Simulation summary

| Crystal | Space group | System | Functional | Strain along the (11-20) plane normal [%] |
|---|---|---|---|---|
| Cs2CuScCl6 (cesium copper scandium chloride) | #164 | -1% (11-20) biaxial strain | DFT (PBEsol) | 0.716 |